Simulation summary

r²SCAN gives cadmium at the gallium position (CdGa) in monoclinic Ga₂O₃ (on the Ga site with 6 O neighbours at a mean 2.00 Å, net spin 1 μB at charge 0 and 0 μB at charge -1) (remark: such values missed their lab check) an effective phonon energy (charge 0, along the 0/-1 configuration coordinate) of 29 meV, a relaxation energy (charge -1, from the geometry of charge 0) of 0.59 eV, a Huang Rhys factor (charge -1, from the geometry of charge 0) of 13, an effective phonon energy (charge -1, along the 0/-1 configuration coordinate) of 33 meV and an emission width at 0 K (electron capture at charge 0) of 0.44 eV.

HSE06 gives Li on Zn's site next to N on O's site in InGaZnO4 (P2/m) (with its cations ordered, on the O site with 2 Ga + 2 Zn neighbours at a mean 2.03 Å, net spin 1 μB at charge +3 and 2 μB at charge +2, in a metastable form at charge +3) (remark: it has rearranged away from the named sites; one charge is never the lowest (negative U); one charge would lose its carrier to a band; such values missed their lab check) an effective phonon energy (charge +3, along the +3/+2 configuration coordinate) of 28 meV, a relaxation energy (charge +2, from the geometry of charge +3) of 1.53 eV, a Huang Rhys factor (charge +2, from the geometry of charge +3) of 43, an effective phonon energy (charge +2, along the +3/+2 configuration coordinate) of 32 meV and an emission width at 0 K (electron capture at charge +3) of 0.58 eV.